Simulation summary

Task: estimate the binary-encounter-Bethe (BEB) theory on Hartree-Fock orbitals with an ωB97M-V threshold result for gaseous Zr(NEtMe)4 (name: tetrakis(ethylmethylamido)zirconium (TEMAZ)) (remark: not checked against measurements; Hartree-Fock's electronic state may differ from DFT's).
Answer: electron-impact ionisation rate coefficient for Maxwellian electrons at kT = 2 eV 1.8e-15 m³/s, electron-impact ionisation rate coefficient for Maxwellian electrons at kT = 3 eV 1.1e-14 m³/s, electron-impact ionisation rate coefficient for Maxwellian electrons at kT = 5 eV 6.3e-14 m³/s and electron-impact ionisation rate coefficient for Maxwellian electrons at kT = 10 eV 3.1e-13 m³/s

Q: What does binary-encounter-Bethe (BEB) theory on Hartree-Fock orbitals with an ωB97M-V threshold give for gaseous Fe(C4H6)(CO)2 (name: (butadiene)dicarbonyliron) (remark: not checked against measurements; Hartree-Fock's electronic state may differ from DFT's; a ground state's spin is unsure)?
A: The electron-impact ionisation rate coefficient for Maxwellian electrons at kT = 2 eV is 6.6e-16 m³/s, the electron-impact ionisation rate coefficient for Maxwellian electrons at kT = 3 eV is 3.8e-15 m³/s, the electron-impact ionisation rate coefficient for Maxwellian electrons at kT = 5 eV is 2.1e-14 m³/s and the electron-impact ionisation rate coefficient for Maxwellian electrons at kT = 10 eV is 1e-13 m³/s.

Task: estimate the binary-encounter-Bethe (BEB) theory on Hartree-Fock orbitals with an ωB97M-V threshold result for gaseous OCH2CF3 (name: 2,2,2-trifluoroethoxyl radical) (remark: not checked against measurements).
Answer: electron-impact ionisation rate coefficient for Maxwellian electrons at kT = 2 eV 2.2e-17 m³/s, electron-impact ionisation rate coefficient for Maxwellian electrons at kT = 3 eV 3e-16 m³/s, electron-impact ionisation rate coefficient for Maxwellian electrons at kT = 5 eV 3.3e-15 m³/s and electron-impact ionisation rate coefficient for Maxwellian electrons at kT = 10 eV 2.8e-14 m³/s

Task: estimate the binary-encounter-Bethe (BEB) theory on Hartree-Fock orbitals with an ωB97M-V threshold result for gaseous RuH2(PF3)4 (name: dihydridotetrakis(trifluorophosphine)ruthenium) (remark: not checked against measurements; Hartree-Fock's electronic state may differ from DFT's).
Answer: electron-impact ionisation rate coefficient for Maxwellian electrons at kT = 2 eV 2.2e-16 m³/s, electron-impact ionisation rate coefficient for Maxwellian electrons at kT = 3 eV 2.1e-15 m³/s, electron-impact ionisation rate coefficient for Maxwellian electrons at kT = 5 eV 1.6e-14 m³/s and electron-impact ionisation rate coefficient for Maxwellian electrons at kT = 10 eV 1.1e-13 m³/s

Q: What does binary-encounter-Bethe (BEB) theory on Hartree-Fock orbitals with an ωB97M-V threshold give for gaseous GaMe2(OAc) (name: (acetato)dimethylgallium) (remark: not checked against measurements)?
A: The electron-impact ionisation rate coefficient for Maxwellian electrons at kT = 2 eV is 2e-16 m³/s, the electron-impact ionisation rate coefficient for Maxwellian electrons at kT = 3 eV is 1.9e-15 m³/s, the electron-impact ionisation rate coefficient for Maxwellian electrons at kT = 5 eV is 1.5e-14 m³/s and the electron-impact ionisation rate coefficient for Maxwellian electrons at kT = 10 eV is 8.9e-14 m³/s.

Task: estimate the binary-encounter-Bethe (BEB) theory on Hartree-Fock orbitals with an ωB97M-V threshold result for gaseous CuCp(N2) (name: (cyclopentadienyl)(dinitrogen)copper) (remark: not checked against measurements; Hartree-Fock's electronic state may differ from DFT's).
Answer: electron-impact ionisation rate coefficient for Maxwellian electrons at kT = 2 eV 9.3e-16 m³/s, electron-impact ionisation rate coefficient for Maxwellian electrons at kT = 3 eV 4.9e-15 m³/s, electron-impact ionisation rate coefficient for Maxwellian electrons at kT = 5 eV 2.4e-14 m³/s and electron-impact ionisation rate coefficient for Maxwellian electrons at kT = 10 eV 1.1e-13 m³/s

Q: What does binary-encounter-Bethe (BEB) theory on Hartree-Fock orbitals with an ωB97M-V threshold give for gaseous Ir(C5Me5)(CO)2 (name: dicarbonyl(pentamethylcyclopentadienyl)iridium) (remark: not checked against measurements; Hartree-Fock's electronic state may differ from DFT's)?
A: The electron-impact ionisation rate coefficient for Maxwellian electrons at kT = 2 eV is 1.3e-15 m³/s, the electron-impact ionisation rate coefficient for Maxwellian electrons at kT = 3 eV is 7.8e-15 m³/s, the electron-impact ionisation rate coefficient for Maxwellian electrons at kT = 5 eV is 4.3e-14 m³/s and the electron-impact ionisation rate coefficient for Maxwellian electrons at kT = 10 eV is 2.2e-13 m³/s.

Task: estimate the binary-encounter-Bethe (BEB) theory on Hartree-Fock orbitals with an ωB97M-V threshold result for gaseous Ru(OH)3 (name: trihydroxoruthenium) (remark: not checked against measurements; Hartree-Fock's electronic state may differ from DFT's).
Answer: electron-impact ionisation rate coefficient for Maxwellian electrons at kT = 2 eV 1.5e-16 m³/s, electron-impact ionisation rate coefficient for Maxwellian electrons at kT = 3 eV 1.3e-15 m³/s, electron-impact ionisation rate coefficient for Maxwellian electrons at kT = 5 eV 9.6e-15 m³/s and electron-impact ionisation rate coefficient for Maxwellian electrons at kT = 10 eV 5.6e-14 m³/s